With DFT-r2SCAN, we obtain for Mg at the Σ5 (310)[001] symmetric tilt grain boundary in bcc W (substituting on the most open W site, one solute atom per 0.79 nm²) (remark: this method missed its lab check) a segregation energy from a substitutional site in bulk W (negative if bound) of -0.24 eV.